DFT results

| compound | case | functional | d(Ge–O) of the new bond in the product [Å] |
|---|---|---|---|
| OH-terminated α-cristobalite SiO2(101) with 4.9 OH nm⁻² as single silanols | reaction O-H* + Ge(OEt)4 → O-Ge(OEt)3* + EtOH (first ligand exchange), lateral cell size 1.63 nm² | r2SCAN+rVV10 | 1.75 |
| hydroxylated monoclinic HfO2(-111) surface bearing 2.3 terminal OH and 2.3 bridging OH per nm² | reaction O-H* + GeF4 → O-GeF3* + HF (first ligand exchange), lateral cell size 1.31 nm² | r2SCAN+rVV10 | 1.84 |